Computed values

Compound, Space group, Functional, Result
trigonal Nb₂Co₈NiAl, P3m1, TM, density of states within about 0.4 eV of the Fermi level 1.236 states/eV per atom; spin polarisation near the Fermi level -26.92 %; largest spin moment on one atom 1.472 μB
orthorhombic HfTa₃Zr₄, Cmmm, DFT-r2SCAN, volume 20.9 Å³/atom